Calculated properties

the gas-phase reaction Si(vinyl)Cl3 → SiHCl3 + C2H2 by transition-state theory on PBE0-D3(BJ) (remark: not checked against measurements) -> log10 of the high-pressure rate constant in s⁻¹ (200 °C) -28.2, log10 of the high-pressure rate constant in s⁻¹ (300 °C) -21.0, log10 of the high-pressure rate constant in s⁻¹ (400 °C) -15.8
amorphous In-Zn oxide (In:Zn = 1:5), In atom (with a share of the trapped electrons; neighbours O at 2.10, 2.14, 2.17 and 2.18 Å; nearest metal Zn at 2.79 Å; 4.47 Å from the defect) at interstitial H (charge -1; as a hydroxyl; nearest metals Zn at 2.3 Å, Zn at 2.3 Å, In at 2.5 Å, Zn at 2.6 Å and Zn at 2.6 Å) by HSE06 ΔSCF on r2SCAN geometries (remark: not checked against measurements; a learned potential made the glass; it may ionize in a larger cell; metals trap two of the electrons, and in HSE06 such forms are almost never as stable as charge +1; includes a lasting rearrangement of the glass; without the cell's charged background, about 0.2 eV higher per unit of positive charge) -> core-level In 3d binding-energy shift (relative to its element's mean in the defect-free film) -1.01 eV
alpha-Al$_2$O$_3$ (R$\bar{3}$c), defect pair of an O interstitial and an O interstitial, charge -2, atom: O with 1 O at 1.42 Å and 2 Al at 1.81 Å, part of the defect by HSE06 ΔSCF on r2SCAN geometries (remark: such values missed their lab check) -> core-level O 1s binding-energy shift (relative to the perfect crystal) 1.40 eV
gaseous SnH2(thf)⁺, doublet, in loosely held pieces, cation of: dihydrido(tetrahydrofuran)tin by ωB97X-D3(BJ) -> zero-point energy 3.598 eV
ZnGaInO$_4$ (P2/m), Ga interstitial, ordered-cation model, ground-state structure for each q by DD-r2SCAN (remark: the same atoms are lower as another defect; not checked against measurements) -> lowest principal value of the elastic dipole (positive if it expands the crystal) (charge +1, Fermi level at the valence band top) 18.0 eV, middle principal value of the elastic dipole (positive if it expands the crystal) (charge +1, Fermi level at the valence band top) 19.6 eV, highest principal value of the elastic dipole (positive if it expands the crystal) (charge +1, Fermi level at the valence band top) 39.0 eV
pristine Ru(0001), reaction HfCp(NMe2)3 → C11H22HfN3* + H* (by C-H scission; HfCp(NMe2)3 = (cyclopentadienyl)tris(dimethylamido)hafnium) at a full inhibitor layer of thiophene (bound by thiophene → C4H4S*; 2.5 per nm²), less one molecule per cell,, simulation cell cross-section 1.57 nm² by r2SCAN+rVV10 (remark: not checked against measurements) -> transition-state energy (relative to the separated reactants) -0.90 eV, activation barrier (from the adsorbed state) 0.36 eV, shift of the transition-state energy by the inhibitor (inhibited less uninhibited surface, each at its best site) 2.16 eV, reaction energy (from the separated reactants to the adsorbed products) -1.16 eV
the reactant complex of the gas-phase oxidative addition IrCl(CO)2 + HCl → IrHCl2(CO)2, singlet by r2SCAN-D4//ωB97X-D3(BJ) (remark: not checked against measurements) -> enthalpy at 298 K relative to the separated reactants -68.9 kJ/mol
the reaction CN* → C* + N* on Ni/Si-terminated NiSi(111) by harmonic transition-state theory on r2SCAN+rVV10//rev-vdW-DF2 (remark: the same calculation in rev-vdW-DF2 missed its lab check on barriers; the surface itself rearranges) -> log10 of the backward rate constant in s⁻¹ (300 °C, per site at unit coverages) -2.1